Crystal & Symmetry & Case & Method & Remark & Result \\
\hline
hydrogenated amorphous carbon (a-C:H) with 36% H (modelled as C96H54) & - & one CH4 molecule, at one cell's lowest site, centred 2.32 Å from the nearest atom of the undisturbed glass, closest contact H to H 1.84 Å & r2SCAN on r2SCAN+rVV10 geometries & not checked against measurements; the glass is a bond-switching model & solution energy (from the free gas, negative if bound) 0.69 eV \\
lanthanum interstitial in amorphous InGaZnO$_{4}$ & - & charge +3, Fermi level at the gap centre, ⟨lowest-energy site⟩ averaged over the simulation cells & DFT-r2SCAN & not checked against measurements; a learned potential made the glass & solution energy (against bulk La) -8.11 eV; solution energy (against a free La atom) -12.04 eV \\
tungsten & No. 229 & Co$_{\mathrm{W}}$ & RPBE on r2SCAN geometries & not checked against measurements & solution energy (against bulk Co) 1.00 eV \\
copper dialuminide & No. 140 & S$_{\mathrm{i}}$, most stable position, S coordination: 4 Al, S source: S$_{2}$(g) & RPBE on rescaled r2SCAN geometries & not checked against measurements & solution energy (without zero-point energy) -0.05 eV; solution energy (with zero-point energy from r2SCAN) -0.02 eV \\
TiAl3 & I4/mmm & Au on Al's site, the lowest of the inequivalent sites, rich limits set by the pure elements or spontaneous vacancies, ignoring other compounds & PBEsol on r2SCAN geometries & not checked against measurements & solution energy (Ti-rich, Au from bulk Au) -0.52 eV; solution energy (Al-rich, Au from bulk Au) 0.01 eV \\
SiO$_{2}$ glass & - & one H2 molecule, deepest energy well in a single cell, centered 3.03 Å from the closest atom of the undisturbed matrix, with a closest contact of 2.74 Å between H and O & PBE0-D3(BJ) on r2SCAN+rVV10 geometries & not checked against measurements; a learned potential made the glass & solution energy (from the free gas, negative if bound) -0.15 eV \\
phosphosilicate glass (PSG) with P:Si = 1:8 (Si$_{32}$P$_{4}$O$_{74}$ model) & - & one Ar atom, deepest energy well in a single cell, centered 3.02 Å from the closest atom of the undisturbed matrix, with a closest contact of 3.16 Å between Ar and O & PBE0-D3(BJ) on r2SCAN+rVV10 geometries & not checked against measurements; the glass is a bond-switching model & solution energy (from the free gas, negative if bound) -0.18 eV \\
V & Im-3m & interstitial N, most stable site, N next to 6 V, N taken from NH3 with release of H2 & r2SCAN+rVV10 on rescaled r2SCAN geometries & the same calculation in r2SCAN missed its lab check on heats of solution; run without spin, though r2SCAN would give the crystal moments & solution energy (without zero-point energy) -2.41 eV; solution energy (with zero-point energy from r2SCAN) -2.82 eV \\
cobalt & No. 225 & B–vacancy complex, ferromagnetic host, boron adjacent to 12 cobalt atoms, counting the energy to form the vacancy, supplied by B$_{2}$H$_{6}$ giving off H$_{2}$ & RPBE & not checked against measurements & solution energy (without zero-point energy) 1.19 eV; solution energy (with zero-point energy) 0.78 eV \\
NiSi & Pnma & Ru on Si's site, rich limits set by the pure elements or spontaneous vacancies, ignoring other compounds & optB86b-vdW on r2SCAN geometries & not checked against measurements & solution energy (Ni-rich, Ru from bulk Ru) 1.48 eV; solution energy (Si-rich, Ru from bulk Ru) 2.46 eV \\
tungsten disilicide & No. 139 & Na$_{\mathrm{Si}}$, chemical-potential range limited by precipitation of the pure elements or by vacancies forming spontaneously, without other compounds as competing phases & optB86b-vdW on r2SCAN geometries & not checked against measurements; may not be converged with the cell's size & solution energy (W-rich, Na from bulk Na) 2.68 eV; solution energy (Si-rich, Na from bulk Na) 3.14 eV \\
ruthenium metal & No. 194 & C–vacancy complex, C coordinated by 5 Ru, vacancy formation energy included, C referenced to diamond & r2SCAN+rVV10 on rescaled r2SCAN geometries & not checked against measurements & solution energy (without zero-point energy) 3.65 eV \\
titanium silicocarbide & No. 194 & Co$_{\mathrm{Ti}}$, lowest-energy inequivalent site & RPBE on r2SCAN geometries & not checked against measurements & solution energy (against bulk Co and bulk Ti) 2.60 eV \\
an extra Ga atom in amorphous AlN & - & charge +3, Fermi level at mid-gap, mean over cells' lowest sites & HSE06 on r2SCAN geometries & not checked against measurements; a learned potential made the glass & solution energy (against a free Ga atom) -1.12 eV \\
IrAl & No. 221 & F$_{\mathrm{i}}$, energetically preferred site, F with 2 Al and 2 Ir neighbors, referenced to F$_{2}$ gas & RPBE on rescaled r2SCAN geometries & not checked against measurements; the real crystal is probably full of vacancies, unlike this ideal one & solution energy (without zero-point energy) 2.08 eV; solution energy (with zero-point energy from r2SCAN) 2.12 eV \\
molybdenum interstitial in amorphous ZrB$_{2}$ & - & atom relaxed after insertion at the largest voids, unweighted mean over sites & PBEsol on r2SCAN geometries & not checked against measurements; a learned potential made the glass & solution energy (against bulk Mo) 0.17 eV \\
SiO$_{2}$ glass with six Si atoms per OH group (represented by Si$_{36}$O$_{75}$H$_{6}$) & - & one HF molecule, deepest energy well in a single cell, centered 2.55 Å from the closest atom of the undisturbed matrix, with a closest contact of 1.59 Å between H and O & rev-vdW-DF2 on r2SCAN+rVV10 geometries & not checked against measurements; the glass is a bond-switching model & solution energy (from the free gas, negative if bound) -0.55 eV \\
an extra K atom in amorphous Ta2O5 & - & charge +1, Fermi level at mid-gap, mean over cells' lowest sites & HSE06 on r2SCAN geometries & not checked against measurements; a learned potential made the glass & solution energy (against a free K atom) -4.05 eV \\
nickel monoaluminide & No. 221 & Ga$_{\mathrm{Al}}$ & DFT-r2SCAN & not checked against measurements & solution energy (against bulk Ga and bulk Al) 0.61 eV \\
copper & No. 225 & Li$_{\mathrm{Cu}}$ & optB86b-vdW on r2SCAN geometries & not checked against measurements & solution energy (against bulk Li) -0.14 eV \\
silver interstitial in amorphous Na$_{2}$Si$_{2}$O$_{5}$ & - & charge +1, Fermi level at the gap centre, ⟨lowest-energy site⟩ averaged over the simulation cells & r2SCAN+rVV10 on r2SCAN geometries & not checked against measurements; a learned potential made the glass & solution energy (against bulk Ag) 1.39 eV; solution energy (against a free Ag atom) -1.78 eV \\
ScAl & Pm-3m & O trapped at a vacancy of Al, O next to 1 Al and 4 Sc, including the vacancy's formation, O taken from O2 gas, removed Al referred to the pure element & r2SCAN+rVV10 on rescaled r2SCAN geometries & not checked against measurements & solution energy (without zero-point energy) -4.16 eV; solution energy (with zero-point energy from r2SCAN) -4.13 eV \\
hydrogenated amorphous Si network (H$_{12}$Si$_{108}$) in which 10% of the atoms are H & - & one HCl molecule, deepest energy well in a single cell, centered 2.78 Å from the closest atom of the undisturbed matrix, with a closest contact of 2.07 Å between H and Si & PBE0-D3(BJ) on r2SCAN+rVV10 geometries & not checked against measurements; a learned potential made the glass; for the intact gas, which may also react with the glass & solution energy (from the free gas, negative if bound) 0.18 eV \\
HfO$_{2}$ glass & - & one Ar atom, deepest energy well in a single cell, centered 0.94 Å from the closest atom of the undisturbed matrix, with a closest contact of 2.66 Å between Ar and O & rev-vdW-DF2 on r2SCAN+rVV10 geometries & not checked against measurements; a learned potential made the glass; bonds of the glass change & solution energy (from the free gas, negative if bound) 2.35 eV \\
Al$_{2}$SiO$_{5}$ glass & - & one N2 molecule, deepest energy well in a single cell, centered 2.71 Å from the closest atom of the undisturbed matrix, with a closest contact of 2.34 Å between N and Al & PBE0-D3(BJ) on r2SCAN+rVV10 geometries & not checked against measurements; a learned potential made the glass & solution energy (from the free gas, negative if bound) -0.32 eV \\
an extra Al atom in amorphous Al2SiO5 & - & charge +1, Fermi level at mid-gap, mean over cells' lowest sites & DFT-r2SCAN & not checked against measurements; a learned potential made the glass & solution energy (against bulk Al) -0.31 eV; solution energy (against a free Al atom) -3.90 eV \\
rhodium aluminide & No. 221 & F$_{\mathrm{i}}$, most stable position, F coordination: 2 Al, F source: F$_{2}$(g) & RPBE on rescaled r2SCAN geometries & not checked against measurements & solution energy (without zero-point energy) 1.13 eV; solution energy (with zero-point energy from r2SCAN) 1.17 eV \\
hydrogenated amorphous silicon carbide (a-SiC:H, 42 at.% H, Si$_{40}$C$_{44}$H$_{60}$ cell) & - & one N2 molecule, deepest energy well in a single cell, centered 2.9 Å from the closest atom of the undisturbed matrix, with a closest contact of 2.61 Å between N and H & rev-vdW-DF2 on r2SCAN+rVV10 geometries & not checked against measurements; the glass is a bond-switching model & solution energy (from the free gas, negative if bound) -0.33 eV \\
sodium interstitial in amorphous Ta$_{3}$N$_{5}$ & - & charge +1, Fermi level at the gap centre, ⟨lowest-energy site⟩ averaged over the simulation cells & DD-PBE0 on r2SCAN geometries & not checked against measurements; a learned potential made the glass & solution energy (against a free Na atom) -3.46 eV \\
hydrogenated amorphous silicon carbonitride (a-SiCN:H, 39 at.% H, Si$_{36}$N$_{22}$C$_{28}$H$_{54}$ cell) & - & one Ar atom, deepest energy well in a single cell, centered 2.74 Å from the closest atom of the undisturbed matrix, with a closest contact of 2.75 Å between Ar and H & rev-vdW-DF2 on r2SCAN+rVV10 geometries & not checked against measurements; the glass is a bond-switching model & solution energy (from the free gas, negative if bound) -0.21 eV \\
amorphous hydrogenated silicon nitride (SiN:H) with 20 atomic percent hydrogen (simulation cell Si$_{44}$N$_{62}$H$_{26}$) & - & one H2 molecule, most stable location in one simulation box, center-to-nearest-atom distance in undisturbed glass: 2.2 Å, shortest H···H contact: 2.15 Å & PBE0-D3(BJ) on r2SCAN+rVV10 geometries & not checked against measurements; the glass is a bond-switching model & solution energy (from the free gas, negative if bound) -0.05 eV \\
single Al atom inserted into an amorphous SiN:H network with 20 at.% H & - & charge +2, Fermi level at the gap centre, ⟨lowest-energy site⟩ averaged over the simulation cells & PBEsol on r2SCAN geometries & not checked against measurements; the glass is a bond-switching model; charge or spin leaves the guest in some cells; the guest binds to a flaw of the glass in some cells & solution energy (against bulk Al) 1.60 eV; solution energy (against a free Al atom) -2.21 eV \\